{"formula": "Zr2HfO6", "sg": "P-3m1", "case": "at 7.5 GPa", "xc": "GGA-PBE", "lowest q = 0 optical phonon frequency ν_opt (minus sign if imaginary) [cm-1]": 96.32}
{"formula": "tungsten trisulfide (WS₃)", "sg": "Pm3̄m", "case": "+2.4% biaxial strain parallel to (111)", "xc": "PET-OMAD-S (machine-learned potential)", "lowest q = 0 optical phonon frequency ν_opt (minus sign if imaginary) [cm-1]": 15.58}